Calculated properties

Formula; Symmetry; Case; Method; Remark; Result
L12-ordered AgCu3; -; -; EAM (force field); without LO-TO splitting; maximum zone-center phonon frequency (no LO-TO splitting) 233 cm^-1
V4CrMo4; C2/m; -; SevenNet-l3i5 (machine-learned potential); -; "speed of sound (shear waves, polycrystal) 2.360 km s⁻¹; Debye temperature (elastic) 328.6 K"
(0 0 1)-oriented Nb2VC2 surface; C2/m; 16.5 Å thick; HSE06; -; calculated bandgap 0.0 eV
ordered Zr0.5Ti0.5AsTe; Imm2; -; LDA; -; N(E) within ~0.4 eV of EF 0.236 states/eV per atom